First-principles data

[SG4] CsInS2 (I-4m2): V/N = 28.6 Å³ per atom
[optPBE-vdW] orthorhombic Cu2MnZrSe4 (Fmm2, #42): V/N = 24.4 Å³ per atom
[HSE06+D3(BJ)] La4AsPBr4 (C2/m): V/N = 30.3 Å³ per atom
[HSE06 hybrid DFT] monoclinic CaIn2Bi (C2/m, #12): V/N = 28.4 Å³ per atom